When a free-standing (100) film of 5 cation layers cut from body-centred tetragonal (P42/mnm) AlN (indices in the a, b, c = 5.3, 5.3, 3.1 Å setting, adsorbate-free) is calculated with one-shot HSE06 on r²SCAN+rVV10 orbitals and geometries (remark: not checked against measurements; the k-mesh can miss a band edge), the ionisation energy (mean of both faces) is 6.42 eV, the electron affinity (mean of both faces) is 2.01 eV and the calculated band gap (counting any surface states) is 4.41 eV.
When a free-standing (001) film of 12 cation layers cut from polar orthorhombic (Pca21) HfO2 (polar axis c, with 1 × (F⁻ added on the positive face and O replaced by F on the negative face) per 26 Å² cell) is calculated with one-shot HSE06 on r²SCAN+rVV10 orbitals and geometries (remark: this method missed its lab check; the k-mesh can miss a band edge), the ionisation energy (from the bulk band edge, polarization's positive face) is 7.76 eV and the ionisation energy (from the bulk band edge, polarization's negative face) is 8.14 eV.
We ran one-shot HSE06 on r²SCAN+rVV10 orbitals and geometries on a free-standing (110) slab of tetragonal (P42/nmc) Hf₀.₅Zr₀.₅O₂ with 6 cation layers (3.6 x 3.6 x 5.2 Å reference cell for hkl, interleaved Hf and Zr planes, top and bottom surfaces each with 4 H₂O adsorbed per 26 Å² cell) (remark: not checked against measurements; some molecules are loosely bound and turn easily; sensitive to the arrangement of H; the k-mesh can miss a band edge) and found that its ionisation energy (mean of both faces) is 7.33 eV, its electron affinity (mean of both faces) is 1.23 eV and its calculated band gap (counting any surface states) is 6.11 eV.
We ran r²SCAN+rVV10 on a free-standing (010) slab of antipolar orthorhombic (Pbca) ZrO₂ with 6 cation layers (ε∥ = -1.5% (biaxial), both faces clean, (hkl) in the 10.1 × 5.3 × 5.1 Å setting) (remark: the same calculation in HSE06 missed its lab check; the k-mesh can miss a band edge) and found that its ionisation energy (from the bulk band edge, mean of both faces) is 8.23 eV.